Calculated properties

Mn2Co3Si (Cmmm) by r²SCAN => shear modulus 123 GPa, Young's modulus 310 GPa
BaIr2In3 (100) (Cmcm) by r2SCAN+rVV10 => work function 2.73 eV
Ni2V4O9 (Cc) by HSE => volume 9.8 Å³/atom
antiperovskite Fe3RhN (Pm-3m) by r²SCAN => density 8.36 g/cm³, energy above competing phases 42 meV/atom, cohesive energy 4.98 eV/atom, states at Fermi level 0.61 per eV per atom
LaIn3S6 (P21/m) by HSE => theoretical least direct gap 1.97 eV, theoretical band gap with spin-orbit coupling 1.92 eV
BaVF6 (P-1) by r2SCAN+U => volume 13.9 Å³/atom
AgMg2AlSe4 (Pmn21) by r²SCAN => formation energy -1.11 eV/atom
Ti8N5 (P-4m2) by PBEsol+DMFT at 600 K, paramagnetic => mass enhancement by DMFT 1.21, electronic heat capacity coefficient γ by DMFT, per formula unit 19.3 mJ/(mol K²), instantaneous local moment by DMFT 1.57 μB, lasting local moment by DMFT 0.18 μB, paramagnet's gap by DMFT 0.0 eV